Q: What does DFT (LDA) give for In3Al2P4Sb in R3m (+4.5% biaxial strain in the (0001) plane, other dimensions held)?
A: The density of electronic states g(E) within roughly 0.2 eV on either side of the Fermi level is 0.035 states/eV per atom.